First-principles data

DFT (PBEsol) run on hexagonal zirconium ruthenium phosphide(10-10) surface, 22.2 Å film finished: work function = 3.57 eV
r2SCAN meta-GGA run on zirconium pentatelluride in Cmcm, two-dimensional (2D) nanosheet, 2 layers finished: work function = 4.44 eV
rev-vdW-DF2 run on D019 WIr3 in P63/mmc, (0001) surface, 6.6 Å film finished: work function = 5.70 eV
DFT (PBE) run on ZrHfC2(100) surface in P4/nmm, 9.8 Å film finished: work function = 3.38 eV